Simulation summary

| formula | case | theory | remark | C_Q (e²qQ/h) of ¹⁷O [MHz] |
|---|---|---|---|---|
| underdense amorphous InGaZnO₄ of density 5.53 g/cm³ | O atom (bonded to 2 Ga and 1 Zn; 3.40 Å from the defect) at interstitial H (charge -1; as a hydroxyl; nearest metals In at 2.5 Å, In at 2.7 Å, Ga at 2.9 Å, In at 3.0 Å and Ga at 3.0 Å) | HSE06 on r2SCAN geometries | such values missed their lab check; a learned potential made the glass; it may ionize in a larger cell; metals trap two of the electrons, and in HSE06 such forms are almost never as stable as charge +1 | 5.23 |